Simulation summary

[PBE0@PBE] NaSrHfNbO6 (F-43m), +3% biaxial strain in the (001) plane: calculated band gap = 4.93 eV
[PBEsol+DMFT] TiMn₂Fe₅ (#139), +3% (001) biaxial strain, out-of-plane dimension fixed: calculated band gap = 0.00 eV